Calculated properties

Q: What does r2SCAN+rVV10 give for the band of the bend of OH bonded to Si (mixed with the Si-O stretch of OH bonded to Si; motion of the slab's own bonds; 2 modes per cell) at the reacting site before the step O-HfI3* + H2O → O-HfI2(OH)* + HI (earlier: HfI4 binds at O-H and loses I as HI) on α-cristobalite SiO2(101) surface with 4.9 single silanol groups per nm² (slab model with a cell area of 1.6 nm²)?
A: The share of the named motion in the band is 61 %.